With DFT-r2SCAN, we obtain for NaLiTaNbO6 (R3) a cell volume per atom of 12 Å³ per atom.

Calculations on a (010)-oriented surface of SnGeO4 (Cmmm) (film thickness 13.3 Å) with r2SCAN+rVV10 yield an ionization potential of 7.8 eV.

With PET-OMAD-S (machine-learned potential), we obtain for Ti2Nb2CN3 (I4/mmm) a largest normal-mode wavenumber at the simulation cell's Brillouin-zone center of 749.9 cm^-1 and an enthalpy of mixing ΔH_mix from the P4/mmm end members TiNbN2 and TiNbC2 of -19.84 meV per atom.

Calculations on Nb substituting for Zr in cubic BaZrO3 (Pm-3m) (14.3% Nb) with DFT (LDA) yield a lattice constant a of 4.138 Å, an average distance from the impurity site to the 6 nearest atoms of 2.007 Å and a relative change in volume per atom of -1.080 %.

Calculations on Y2ScGaAlN5 (Cm) with PET-OMAD-S (machine-learned potential) yield a cell volume per atom of 12 Å³ per atom.

Calculations on NiAs-type TiS with DFT-PBEsol yield a density of states N(E) averaged over approximately E_F ± 0.2 eV of 0.570 states/eV per atom and an average Fermi velocity of 2.797 10⁵ m/s.

With DFT-PBEsol, we obtain for a sheet of Mo2S3Se (remark: doubtful) an ionization potential of 5.6 eV.

With DFT-r2SCAN, we obtain for selenium replacing sulfur in a sheet of TaS2 (1 in every 24 substituted) a lattice constant a of 3.389 Å, a vertical height h between the lowest and highest atoms of 3.255 Å, an average distance from the impurity site to the 3 nearest atoms of 2.597 Å and a per-atom area change ΔA/A_0 of 0.229 %.

With DFT (LDA), we obtain for FePd2Pt (Fmmm) a density of states N(E) averaged over approximately E_F ± 0.4 eV of 1.033 states/eV per atom, a near-E_F spin polarization of -19.81 % and a maximum spin magnetic moment on a single atom of 3.095 Bohr magnetons.

With PBE+D3, we obtain for the (11-20) surface of Al2AsSb (P3m1) (10.4 Å film) (remark: doubtful: it includes the strain energy of another functional's geometry) an E_surf of 0.6 J m⁻².

Calculations on a sheet of GeSb2Te4 (R3m) (1 layer) with DFT-HSE06 yield a theoretical bandgap of 0.5 eV.

Calculations on a (100)-oriented surface of Pt2GeSi (Pmn21) (film thickness 5.5 Å) with DFT-PBE yield an E_surf of 1.2 J m⁻².

Calculations on a (11-20)-cut slab of LiGaTe2 (with a thickness of about 11 Å, orientation given in the ordered crystal's own axes) with DFT-r2SCAN yield an ionization potential of 5.4 eV.

Calculations on the (11-20) surface of GaAlNP (P3m1) (8.7 Å film) with DFT (LDA) yield an electron affinity χ of 4.4 eV.

With DFT-PBEsol, we obtain for neutral silicon on the germanium site (site 2 of 4) in Si8CGe7 (P1) (relative to the pure elements, supercell of 32 atoms) a formation energy E_f of 0.0 eV.

Calculations on Mg2InGa3O8 (R-3m) with DFT-r2SCAN yield a theoretical maximum bandgap in the neighbourhood of the Fermi energy of 3.364 eV and a theoretical HOMO-LUMO energy gap ΔE_HL of 3.364 eV.

With DFT-PBE, we obtain for a neutral barium vacancy in double perovskite Ba2MgWO6 (Fm-3m) (relative to the pure elements, supercell of 30 atoms) a formation energy E_f of 8.6 eV.

Calculations on a free-standing 2D crystal of B3P2N (Cmcm) (2-layer stack) with DFT-HSE06 yield a theoretical bandgap of 0.9 eV.

With DFT-PBE, we obtain for a (110)-oriented surface of rock-salt CdTe (Fm-3m) (film thickness 12.9 Å) a mean nearest-neighbour distance of 2.918 Å, a film thickness t from the outermost nuclear positions of 11.20 Å and a closest atom–atom distance of 2.877 Å.

With HSE06@PBE, we obtain for a (110)-cut slab of LiI (≈11 Å thick, I → Cl substitution at the outermost I sites) an ionization potential of 5.4 eV.

With DFT-PBEsol, we obtain for a neutral oxygen vacancy in rutile SnO2 (supercell of 24 atoms, under tin-rich conditions) a formation energy E_f of 1.5 eV.

Calculations on indium replacing cadmium in CdMgS2 (P3m1) (1 in every 9 substituted) with SevenNet-l3i5 (machine-learned potential) yield an energy of substitution of 0.2 eV.

Calculations on the (010) surface of InGa5As6 (Cm) (6.2 Å film) with DFT-PBE yield an E_surf of 0.6 J m⁻².

Calculations on GeSi11 (Cm) with DFT-r2SCAN yield a lattice constant a of 14.34 Å, a lattice constant b of 3.844 Å and a c-axis lattice parameter of 9.197 Å.

Calculations on SnGeSi2O8 (Pm) with MACE-MPA-0+D3(BJ) (machine-learned potential) yield a bulk modulus B_0 of 240 GPa.

Calculations on InLiO (P4/mmm) with DFT (LDA) yield a density of states N(E) averaged over approximately E_F ± 0.2 eV of 0.145 states/eV per atom.

Calculations on a free-standing 2D crystal of SnGeSe2 (P21/m) (1-layer) with GLLB-SC yield a harmonic mean of the directional hole effective masses of 0.308 m0.

Calculations on a (10-10)-oriented surface of anti-CdI2-type Ti2O (film thickness 7.7 Å) with DFT-PBEsol yield a theoretical bandgap of 0.0 eV.

As measured, the (001) surface of MgO (Fm-3m) has a surface energy of 1.2 J/m² (rock-salt, (001) face). Calculations on a (001)-oriented surface of MgO (Fm-3m) (film thickness 10.5 Å) with DFT-r2SCAN yield an E_surf of 1.1 J m⁻².

With DFT-PBEsol, we obtain for a (010)-oriented surface of ZrMoP2 (Imm2) (film thickness 5.1 Å) a work function Φ of 4.3 eV.

With DFT-PBEsol, we obtain for a (001)-cut slab of BaSi (≈10 Å thick, Ba → Sr substitution at the outermost Ba sites) a density of states N(E) averaged over approximately E_F ± 0.2 eV of 0.643 states/eV per atom.

With DFT-PBE, we obtain for the (100) surface of ZrTiO4 (Pmn21) (7.9 Å film) an ionization potential of 7.3 eV.